Calculated properties

According to r2SCAN, wurtzite ZnO:Si with 2.08% cation-site substitution and 2.08% of cation sites vacant for charge compensation (stress-free, Zn46SiO48 SQS supercell, one configuration, monodomain) (remark: not checked against measurements) has a C11 of 196 GPa, a C12 of 117 GPa, a C13 of 104 GPa, a C33 of 207 GPa and a C44 of 37 GPa.

According to PBEsol, wurtzite GaN with Mg on 16.7% of the cation sites and Zr on 16.7% of the cation sites ((0001) film at +2% biaxial strain, one quasi-random Ga32Mg8Zr8N48 cell, single domain) (remark: not checked against measurements) has a C11 of 248 GPa, a C12 of 109 GPa, a C13 of 100 GPa, a C33 of 190 GPa and a C44 of 79 GPa.

At the HSE06 level, wurtzite-structure AlN containing 16.7 at.% beryllium and 16.7 at.% germanium relative to total cations (stress-free, Al32Be8Ge8N48 SQS supercell, one configuration, monodomain) (remark: not checked against measurements) shows a C11 of 394 GPa, a C12 of 128 GPa, a C13 of 102 GPa, a C33 of 385 GPa and a C44 of 119 GPa.

At the r2SCAN level, Lu-doped wurtzite Al0.83Sc0.17N with Lu on 12.5% of cation sites (stress-free, Al34Sc8Lu6N48 SQS supercell, one configuration, monodomain) (remark: not checked against measurements) shows a C11 of 305 GPa, a C12 of 146 GPa, a C13 of 127 GPa, a C33 of 232 GPa and a C44 of 101 GPa.

At the LDA level, wurtzite-structure AlN containing 8.33 at.% magnesium and 8.33 at.% titanium relative to total cations ((0001) film, -3% epitaxial strain, one Al40Mg4Ti4N48 SQS supercell, single-domain state) (remark: not checked against measurements) shows a C11 of 403 GPa, a C12 of 184 GPa, a C13 of 128 GPa, a C33 of 386 GPa and a C44 of 89 GPa.

According to LDA, polar orthorhombic ZrO2 with Ce substituting for 6.25% of the cations (film orientation (001), biaxial strain +3%, alloy model: one Zr30Ce2O64 SQS, domain state: single, tensor axes: 1 = long axis, 3 = P direction from the fluorite reference) (remark: not checked against measurements) has a C11 of 233 GPa, a C22 of 344 GPa, a C33 of 315 GPa, a C23 of 107 GPa, a C13 of 75 GPa and a C12 of 66 GPa.

According to LDA, wz-AlN with Y on 8.33% of all cation sites, added plane by plane to adjacent (0001) layers (fully relaxed Al44Y4N48 supercell, single-domain) (remark: not checked against measurements) has a C11 of 348 GPa, a C12 of 137 GPa, a C13 of 120 GPa, a C33 of 320 GPa and a C44 of 93 GPa.

According to LDA, polar orthorhombic Hf0.5Zr0.5O2 with Sn substituting for 6.25% of the cations (film orientation (111), biaxial strain 0%, alloy model: one Hf15Zr15Sn2O64 SQS, domain state: single, tensor axes: 1 = long axis, 3 = P direction from the fluorite reference) (remark: not checked against measurements) has a C11 of 396 GPa, a C22 of 401 GPa, a C33 of 382 GPa, a C23 of 133 GPa, a C13 of 120 GPa and a C12 of 161 GPa.